Computed values

HfSnSSe3, neutral Se vacancy (site 2 of 3) in a sheet, 24-atom host supercell by r2SCAN -> E_vac − E_VBM 6.06 eV
(101)-oriented α-sodium alanate surface, 9.0 Å slab by HSE06 -> E_vac − E_VBM 6.42 eV
orthorhombic BiSbS2I2 in Pmn21, sheet, 1-layer-thick film by rev-vdW-DF2 (remark: doubtful: the k-points may have missed a band edge, or a crossing of bands) -> E_vac − E_VBM 5.77 eV
CoCl3, sheet by vdW-DF-cx -> E_vac − E_VBM 6.36 eV